Calculated properties

Task: estimate the r2SCAN on HSE06 geometries result for the Be–F complex ($\mathrm{Be_{Ga}}$–$\mathrm{F_{i}}$) in gallium mononitride (charge -1, spin 1/2, about Cs symmetry, nucleus: Ga with 4 N at 1.92 to 1.96 Å, 1.92 Å from the atom with the most spin, mean of 2 alike).
Answer: nuclear quadrupole coupling constant (NQCC) of gallium-69 19.9 MHz and ∫(ρ↑ − ρ↓) dV over the atom's Voronoi cell -0.005 electrons